Computed values

According to r²SCAN+rVV10, Ge2Te3 [No. 9] has a calculated electronic band gap of 0.0 eV.
According to HSE06, K2AlF5 [P4/mmm] has a calculated electronic band gap of 8.8 eV.